Crystal  System  Functional  Electron work function [eV]
Ti2ZnAl3  (100)-oriented film, about 8 Å thick (on the ordered crystal's own axes), with Ga for the outermost Al  HSE06  4.16